r2SCAN+rVV10 run on RbIO₂F₂ in P2₁, no. 4 finished: density = 4.35 g/cm³, cohesive energy = 3.22 eV/atom
r2SCAN run on CsHTe·H₂O in P1, no. 1 finished: density = 3.22 g/cm³, energy above competing phases = 38 meV/atom, cohesive energy = 2.98 eV/atom
r2SCAN+rVV10 run on Na4HgP2 in R-3m finished: density = 3.27 g/cm³, energy above competing phases = -9 meV/atom, cohesive energy = 2.22 eV/atom
r2SCAN+rVV10 run on ThTe₂ in Immm, no. 71 finished: density = 8.43 g/cm³, energy above competing phases = 10 meV/atom, cohesive energy = 5.20 eV/atom, states at Fermi level = 0.22 per eV per atom
PBEsol run on Sr₂Rh₂Sn in Immm, no. 71 finished: density = 6.98 g/cm³, states at Fermi level = 0.79 per eV per atom
vdW-DF-cx run on AuAlS₂ in I4̄2d, no. 122 finished: density = 5.79 g/cm³
r2SCAN run on Ti2CN in I41/amd finished: density = 5.14 g/cm³, energy above competing phases = -5 meV/atom, states at Fermi level = 0.31 per eV per atom
r2SCAN run on PuIr₂B₂C in I4/mmm, no. 139 finished: density = 14.56 g/cm³, energy above competing phases = 14 meV/atom, cohesive energy = 6.84 eV/atom, states at Fermi level = 0.65 per eV per atom